1. tantalum (space group Im-3m, cubic), In randomly substituted for Ta, 12.0 per 100 lattice sites, atoms at rest, averaged over directions: r2SCAN + Kubo-Greenwood on PBEsol geometries residual electrical resistivity 79.8 uOhm cm, residual electrical resistivity normalized by defect concentration 6.6 μΩ cm per % of sites
2. CH₄ on the (101) surface of α-cristobalite SiO₂ carrying 4.9 Cl atoms per nm², coverage 0.61 per nm², intact: RPBE-D3//r2SCAN+rVV10 (remark: not checked against measurements) adsorption energy (negative if bound) -0.13 eV
3. tungsten carbide (space group P-6m2, hexagonal), S diffusing interstitially, at rest S takes a site of C and pushes that atom out, in the fastest direction, within the (001) plane, under 1 bar of S2, as if the solution stayed dilute and no compound formed: RPBE + harmonic transition-state theory on rescaled r2SCAN geometries and vibrations (remark: not checked against measurements; the small cell strains the saddle, raising its energy; a lower path may have been missed) log₁₀ of the permeability Φ (atoms m⁻¹ s⁻¹) at 100 °C -111.1, log₁₀ of the permeability Φ (atoms m⁻¹ s⁻¹) at 400 °C -53.9, log₁₀ of the permeability Φ (atoms m⁻¹ s⁻¹) at 800 °C -27.3
4. Pbcn-phase HfO₂ with Gd substituting 6.25% of the cations, compensated by O vacancies at 1.56% of O sites, clamped to the polar phase's (001) plane at -2% biaxial strain, in its own lowest orientation, one quasi-random Hf30Gd2O63 cell: HSE06 on r2SCAN+rVV10 geometries (remark: not checked against measurements; 4f levels left out) highest occupied energy level vs. that of the ferroelectric Pca2_1 film, aligned on the anions -0.31 eV, CBM relative to the polar Pca21 film's CBM, anion-aligned -0.27 eV
5. Al(CH3CH(CH2)CH3)2I adsorbed on Al/Cu-terminated η2-CuAl(001) (axes b < c < a): optB88-vdW//rev-vdW-DF2 (remark: the same calculation in rev-vdW-DF2 missed its lab check on binding energies) harmonic Gibbs free energy of adsorption at 10 Pa and 200 °C -0.60 eV, harmonic Gibbs free energy of adsorption at 10 Pa and 300 °C -0.30 eV, harmonic Gibbs free energy of adsorption at 10 Pa and 400 °C 0.00 eV
6. protolytic elimination of H₂ from GeH₄ + PH₃ to form GeH₃PH₂ in the gas phase: CCSD(T)//ωB97X-D3(BJ) reaction enthalpy ΔHr (298 K) -6.9 kJ/mol
7. adsorbate-free β-phase Mo₂N(001), ordered monolayer of the thiol C12H26S (R-SH → RS* + ½ H2, R = dodecyl), 3.69 molecules per nm², 2 per cell: optB88-vdW on rev-vdW-DF2 geometries (remark: not checked against measurements; r2SCAN+rVV10's magnetism here may be an artefact; noisy by about 0.05 eV) work function of the unfunctionalized surface 4.15 eV
8. gallium zinc oxide (amorphous, 1 Ga per 1 Zn), O atom (bonded to 2 Ga and 1 Zn; 3.10 Å from the defect) at an O vacancy (charge 0; the missing O was bonded to 2 Ga and 1 Zn; nearest metals Ga at 1.7 Å, Zn at 1.9 Å, Ga at 2.9 Å, Ga at 3.0 Å and Ga at 3.6 Å): HSE06 on r2SCAN geometries (remark: such values missed their lab check; a learned potential made the glass; includes a lasting rearrangement of the glass) oxygen-17 quadrupolar coupling C_Q 5.81 MHz
9. β-Si₃N₄(0001) surface with 6.0 NH₂ and 6.0 NH groups per nm², C atom (in C5HF6O2, which has no bond to the surface; bonded to 3 F and C; one of 2 alike) of reacted hexafluoroacetylacetone (enol) (split into C5HF6O2 (with no bond to the surface) and H (on N)), coverage 0.67 per nm²: r2SCAN ΔSCF on r2SCAN+rVV10 geometries (remark: not checked against measurements; other products may be lower) C 1s core-level shift relative to C bonded to 3 F and C in gas-phase Hhfac, averaged over 2 such atoms -2.97 eV, initial-state part of the C 1s shift (relative to C bonded to 3 F and C in gaseous Hhfac, a mean over 2 such atoms) -2.02 eV, final-state (screening) part of the C 1s shift (relative to C bonded to 3 F and C in gaseous Hhfac, a mean over 2 such atoms) -0.95 eV
10. gaseous GaMe(AsH3), name: (arsine)(methyl)gallium: binary-encounter-Bethe (BEB) theory on G0W0 levels//ωB97X-D3(BJ) (remark: not checked against measurements) incident electron energy at maximum ionization cross section 62 eV
11. otherwise H-terminated Ge₀.₈₇₅Sn₀.₁₂₅(001)-(2×1), coherently strained to Ge (−1.9% strain), reaction SiH2Cl2(g) → SiH2Cl* + Cl* (dissociative adsorption) at the two atoms of one dimer (bare Ge and bare Ge), 2.56 nm² cell: transition-state theory on HSE06-D3(BJ)//r2SCAN+rVV10 (remark: r2SCAN+rVV10 missed its lab check on barriers; one random arrangement of the alloy) base-10 logarithm of the per-site rate (s⁻¹, per free site) of barrier crossing from the gas at 1 Torr and 300 °C 1.3, base-10 logarithm of the per-site rate (s⁻¹, per free site) of barrier crossing from the gas at 1 Torr and 400 °C 1.3, base-10 logarithm of the per-site rate (s⁻¹, per free site) of barrier crossing from the gas at 1 Torr and 500 °C 1.3, log10[k(300 °C)/s⁻¹], starting from the adsorbed state 7.2, log10[k(400 °C)/s⁻¹], starting from the adsorbed state 7.9, log10[k(500 °C)/s⁻¹], starting from the adsorbed state 8.3
12. amorphous In-Ga oxide (In:Ga = 1:2), O atom (bonded to 3 In; 3.80 Å from the defect) at interstitial H (charge +1; as a hydroxyl; nearest metals Ga at 2.4 Å, In at 2.6 Å, In at 2.7 Å, In at 2.9 Å and Ga at 3.1 Å): LAK on r2SCAN geometries (remark: such values missed their lab check; a learned potential made the glass) oxygen-17 quadrupolar coupling C_Q 4.88 MHz